Calculated properties

According to GGA-PBEsol, orthorhombic Mg2ZnHgSTe3 (Pmm2, no. 25) has a formation energy of -0.61 eV/atom.
According to GGA-PBE, orthorhombic strontium bromide (Pnma, no. 62) has a formation energy of -2.25 eV/atom. Measurements on SrBr2 (P4/n) find a formation enthalpy of -716 kJ/mol (298 K).
At the SCAN level, C54 titanium digermanide (Fddd, no. 70) (remark: doubtful: it includes the strain energy of another functional's geometry) shows a formation energy of -0.48 eV/atom.
At the r²SCAN level, Zn3SeTe2 (P3m1) shows a formation energy of -0.63 eV/atom.
According to LDA, monoclinic GeSiP2 (Cm, no. 8) (remark: doubtful: it includes the strain energy of another functional's geometry) has a formation energy of -0.07 eV/atom.
According to PBE+D3(BJ), Mg3CdH8 (Cmmm) (remark: doubtful: it includes the strain energy of another functional's geometry) has a formation energy of 0.03 eV/atom.
At the GGA-PBEsol level, ScInAlN3 (P21/m) (remark: doubtful: it includes the strain energy of another functional's geometry) shows a formation energy of -1.19 eV/atom.
According to revPBE+D3(BJ), rhombohedral SrCa2Ga3Ge3H3 (R3, no. 146) has a formation energy of -0.51 eV/atom.